First-principles data

Within DFT-PBEsol, CoCu (P-3m1) is found to have a ΔEf of 0.22 eV atom⁻¹.
Within PET-MAD-S 1.6 (machine-learned potential), Ge12 Pb3 Si1 (R3m, #160) is found to have a ΔEf of 0.16 eV atom⁻¹.
Ag2 Ge1 S3 (Cm, #8) was studied in DFT-PBEsol, where its ΔEf equals -0.12 eV atom⁻¹. Experiment gives Ag2 Ge1 S3 (Cmc21) a formation enthalpy of -198 kJ/mol (298 K, EMF).
Hf8 Pt1 (I4/mmm, #139) was studied in DFT-PBEsol, where its ΔEf equals -0.14 eV atom⁻¹.
Within DFT-PBEsol, NaCu4S4 (P-3m1) is found to have a ΔEf of -0.42 eV atom⁻¹.
As2 Cu2 K1 Na1 Rb2 (Pm, #6) was studied in DFT-PBEsol, where its ΔEf equals -0.28 eV atom⁻¹.
Within DFT-HSE06, Hf4InGe (Cmmm) (remark: doubtful: it includes the strain energy of another functional's geometry) is found to have a ΔEf of -0.28 eV atom⁻¹.
Within mBEEF, HfMoSiC3 (P3m1) (remark: doubtful: it includes the strain energy of another functional's geometry) is found to have a ΔEf of 0.05 eV atom⁻¹.